Co₃Pt₅ (P4/mmm, no. 123) by r2SCAN => mean linear thermal expansion (100 K) 8.0 ppm/K, mean linear thermal expansion (200 K) 10.4 ppm/K, mean linear thermal expansion (300 K) 11.0 ppm/K, mean linear thermal expansion (400 K) 11.2 ppm/K, mean linear thermal expansion (500 K) 11.3 ppm/K, mean linear thermal expansion (700 K) 11.4 ppm/K
A15 Zr3Au (Pm-3n) by r2SCAN => mean linear thermal expansion (1000 K) 9.4 ppm/K, mean linear thermal expansion (1300 K) 9.5 ppm/K
Mn₃B₄ (Immm, no. 71) by r2SCAN => mean linear thermal expansion (1000 K) 10.0 ppm/K, mean linear thermal expansion (1300 K) 10.2 ppm/K
magnesium orthotitanate (Mg₂TiO₄) (P4₁22, no. 91) by r2SCAN => mean linear thermal expansion (1000 K) 10.2 ppm/K, mean linear thermal expansion (1300 K) 10.3 ppm/K
Fe₅SiB₂ (I4/mcm, no. 140) by r2SCAN => mean linear thermal expansion (100 K) 3.2 ppm/K, mean linear thermal expansion (200 K) 6.5 ppm/K, mean linear thermal expansion (300 K) 7.9 ppm/K, mean linear thermal expansion (400 K) 8.6 ppm/K, mean linear thermal expansion (500 K) 8.9 ppm/K, mean linear thermal expansion (700 K) 9.1 ppm/K
InAl3As4 (P-43m) by r2SCAN => mean linear thermal expansion (1000 K) 5.8 ppm/K, mean linear thermal expansion (1300 K) 5.9 ppm/K
LaIrIn₅ (P4/mmm, no. 123) by r2SCAN => mean linear thermal expansion (1000 K) 13.1 ppm/K, mean linear thermal expansion (1300 K) 13.1 ppm/K
SrSc₂S₄ (Pnma, no. 62) by r2SCAN => mean linear thermal expansion (100 K) 6.4 ppm/K, mean linear thermal expansion (200 K) 10.1 ppm/K, mean linear thermal expansion (300 K) 11.3 ppm/K, mean linear thermal expansion (400 K) 11.7 ppm/K, mean linear thermal expansion (500 K) 11.9 ppm/K, mean linear thermal expansion (700 K) 12.1 ppm/K
chalcopyrite ZnSnP2 (I-42d) by r2SCAN => mean linear thermal expansion (100 K) 2.1 ppm/K, mean linear thermal expansion (200 K) 5.1 ppm/K, mean linear thermal expansion (300 K) 6.2 ppm/K, mean linear thermal expansion (400 K) 6.7 ppm/K, mean linear thermal expansion (500 K) 6.9 ppm/K, mean linear thermal expansion (700 K) 7.1 ppm/K
MgV₂O₄ (I4₁/a, no. 88) by r2SCAN+U => mean linear thermal expansion (100 K) 0.6 ppm/K, mean linear thermal expansion (200 K) 3.4 ppm/K, mean linear thermal expansion (300 K) 5.2 ppm/K, mean linear thermal expansion (400 K) 6.1 ppm/K, mean linear thermal expansion (500 K) 6.6 ppm/K, mean linear thermal expansion (700 K) 7.1 ppm/K
ordered Ga₀.₂₅Al₀.₇₅As (P4̄3m, no. 215) by r2SCAN => mean linear thermal expansion (100 K) 1.4 ppm/K, mean linear thermal expansion (200 K) 4.0 ppm/K, mean linear thermal expansion (300 K) 5.0 ppm/K, mean linear thermal expansion (400 K) 5.5 ppm/K, mean linear thermal expansion (500 K) 5.7 ppm/K, mean linear thermal expansion (700 K) 5.9 ppm/K
Zr₅Sn₃B (P6₃/mcm, no. 193) by r2SCAN => mean linear thermal expansion (100 K) 5.5 ppm/K, mean linear thermal expansion (200 K) 7.5 ppm/K, mean linear thermal expansion (300 K) 8.0 ppm/K, mean linear thermal expansion (400 K) 8.2 ppm/K, mean linear thermal expansion (500 K) 8.3 ppm/K, mean linear thermal expansion (700 K) 8.4 ppm/K
2H-tungsten disulfide by r2SCAN+rVV10 => mean linear thermal expansion (1000 K) 7.7 ppm/K, mean linear thermal expansion (1300 K) 7.7 ppm/K
Ge(SeO₃)₂ (Pa3̄, no. 205) by r2SCAN => mean linear thermal expansion (100 K) 3.3 ppm/K, mean linear thermal expansion (200 K) 6.4 ppm/K, mean linear thermal expansion (300 K) 8.2 ppm/K, mean linear thermal expansion (400 K) 9.3 ppm/K, mean linear thermal expansion (500 K) 9.8 ppm/K, mean linear thermal expansion (700 K) 10.4 ppm/K